orthorhombic Zr₄C₂NO [Cmmm] by BEEF-vdW -> compression modulus 220 GPa
Sc3Ni3LiZn2Al3 [Imm2] by PBEsol -> compression modulus 111 GPa
orthorhombic Ca₄MgTe₅ [Immm] by PBEsol -> compression modulus 42 GPa
monoclinic MnCoPd₂Ni₆ [C2] by MACE-MPA-0 (machine-learned potential) -> compression modulus 175 GPa
orthorhombic Li₄TeSeO₈ [P222₁] by PBEsol -> compression modulus 76 GPa
B8 MgTe by WC -> compression modulus 50 GPa
orthorhombic Pt₅Ag [Cmmm] by EAM (force field) -> compression modulus 265 GPa
MgScNO [P4/mmm] by PBEsol -> compression modulus 184 GPa
RuFeP2 [Pmc21] by SevenNet-0 (machine-learned potential) (remark: doubtful: it relaxed to a cell whose proportions differ from the given one's by over 8%) -> compression modulus 201 GPa
cubic RbCuH₂ [Fd-3m] by PBEsol -> compression modulus 41 GPa
Sc4Ru2PdGa [R-3m] by PBEsol -> compression modulus 134 GPa
monoclinic Zr₅TiPt₄Ni₂ [Pm] by MACE-MPA-0 (machine-learned potential) -> compression modulus 138 GPa